Simulation summary

Q: What does DFT (PBEsol) give for InCsSe₂ (space group C2/c)?
A: The Γ-point frequency of the computational cell's topmost phonon branch is 236.1 1/cm.

Task: estimate the MACE-MPA-0 (machine-learned potential) result for NaK₂P (space group F4̄3m).
Answer: lowest Γ-point phonon frequency excluding acoustic modes (imaginary reported as negative) 99.22 1/cm

Q: What does DFT (LDA) give for AgPtY₂ (space group Fm3̄m)?
A: The enthalpy of formation is -0.79 eV per atom.

Q: What does DFT (r2SCAN) give for Fe₅Hf (space group F4̄3m)?
A: The enthalpy of formation is -0.13 eV per atom.

Q: What does hybrid DFT (HSE06) give for Pt3In (space group Cmmm)?
A: The calculated energy gap is 0.00 eV.
When Pt3In (Cu3Au type, Pm-3m) is measured, the band gap is 0 eV (a metal, no gap).

Q: What does DFT (PBEsol) give for CdZn2SeTe2 (space group P3m1)?
A: The V/N is 28.0 Å3/atom.

Q: What does DFT (PBEsol) give for TlRb₂CsCl₄ (space group I4/mmm)?
A: The calculated energy gap is 3.74 eV.

Q: What does SevenNet-l3i5 (machine-learned potential) give for ordered Cd₀.₄Hg₀.₆Te (space group R3m)?
A: The bulk modulus is 34 GPa.

Q: What does DFT (LDA) give for AgCoTe₄ (space group P2/m) (pressurized to 1.5 GPa)?
A: The lowest Γ-point phonon frequency excluding acoustic modes (imaginary reported as negative) is 73.12 1/cm.

Q: What does DFT (PBEsol) give for Ag₂AuSc (space group P4mm)?
A: The calculated energy gap is 0.00 eV.

Task: estimate the hybrid DFT (HSE06) result for MgCaGe (space group P6₃/mmc).
Answer: enthalpy of formation -0.52 eV per atom

Task: estimate the DFT (LDA) result for LiHfPtAl (space group F-43m).
Answer: me* 1.74 m_e